- lanthanum gold oxide (La₃AuO₄) (space group P4/mmm, #123): r2SCAN density 7.06 g/cm³, energy above competing phases 77 meV/atom, cohesive energy 6.44 eV/atom